Calculated properties

When ZnGeN2 (P-6m2, #187) is calculated with DFT-PBE, the average DOS within approximately ±0.2 eV of the Fermi level is 0.249 states/eV per atom and the mean Fermi velocity ⟨vF⟩ is 2.945 10⁵ m/s.
When MgAgSb (F-43m, #216) is calculated with DFT (LDA), the average DOS within approximately ±0.2 eV of the Fermi level is 0.167 states/eV per atom and the mean Fermi velocity ⟨vF⟩ is 7.310 10⁵ m/s.
We ran DFT-PBEsol on TaNb2CN2 (Immm, #71) and found that its average DOS within approximately ±0.2 eV of the Fermi level is 0.437 states/eV per atom.
We ran DFT-r2SCAN on PdCoSi (P-62m, #189) and found that its average DOS within approximately ±0.2 eV of the Fermi level is 0.875 states/eV per atom.
When PdAuSn8 (C222, #21) is calculated with DFT-PBEsol, the average DOS within approximately ±0.2 eV of the Fermi level is 0.418 states/eV per atom.
We ran DFT-PBEsol on Ti3TaSi4 (Pmmm, #47) and found that its average DOS within approximately ±0.2 eV of the Fermi level is 0.570 states/eV per atom.
We ran DFT-PBEsol on delta-TaN (Fm-3m) (remark: doubtful) and found that its average DOS within approximately ±0.2 eV of the Fermi level is 0.377 states/eV per atom.
We ran DFT-PBEsol on Ta4BC (I422) (+4.5% shear strain between [001] and [100]) and found that its average DOS within approximately ±0.2 eV of the Fermi level is 0.498 states/eV per atom, its energy relative to the unstrained structure is 13.78 meV per atom and its shearing stress (τ) is 7.416 GPa.